First-principles data

Ga$_{3}$Al$_{2}$As$_{5}$ (space group I$\bar{4}$m2), (001) plane strained biaxially by -1% | HSE06 (remark: doubtful: the k-mesh, or the interpolation on it, may be too coarse) | theoretical band gap 1.96 eV [measured: Al0.40Ga0.60As (alloy, F-43m): band gap 1.92 eV (film, 296 K, band-edge photoluminescence peak energy, composition by AES)]
Sc$_{2}$In$_{2}$BN$_{5}$ (space group R3m) | r2SCAN | theoretical band gap 1.31 eV
C$_{7}$H$_{10}$O$_{5}$ (space group P2$_{1}$), P = 1 GPa | DD-RSH-CAM | theoretical band gap 9.47 eV
Cd$_{4}$S$_{3}$Se (space group Pm), shear strain of +3% between the [100] and [001] directions | GLLB-SC | theoretical band gap 1.99 eV
Ca$_{2}$BiTaO$_{6}$ (space group Amm2) | PBE0@PBE | theoretical band gap 5.03 eV
BaCo$_{2}$Si (space group P6$_{3}$/mmc), (0001) plane strained biaxially by -3.6% | HSE06 | theoretical band gap 0.00 eV
Ca$_{4}$Zr$_{3}$O$_{10}$ (space group I4/mmm), P = 6 GPa | vdW-DF2 | theoretical band gap 3.37 eV
Sr3V2Se7 (space group I4/mmm) | PBEsol+DMFT | theoretical band gap 0.00 eV
C$_{22}$H$_{18}$N$_{4}$O$_{6}$S$_{2}$ (space group P2$_{1}$/c) | rMGGAC | theoretical band gap 1.73 eV
Ta$_{2}$AlC MAX phase (space group P6$_{3}$/mmc), P = 15 GPa | HSE12s+SOC | theoretical band gap 0.00 eV [measured: Ta2AlC (211 MAX phase, P63/mmc) at ambient pressure: band gap 0 eV (a metal, no gap)]
Fe4CoNi15 (space group P4/mmm), -3% uniaxial strain along [110] | PBEsol | theoretical band gap 0.00 eV
Pt$_{5}$S$_{8}$Se$_{2}$ (space group P$\bar{3}$m1), +1% axial strain in the [1$\bar{1}$00] direction | r2SCAN+D3(BJ) | theoretical band gap 0.47 eV